Calculated properties

GGA-PBEsol predicts that HfWN2 in P-6m2, hexagonal has a formation energy per atom of -1.10 eV per atom.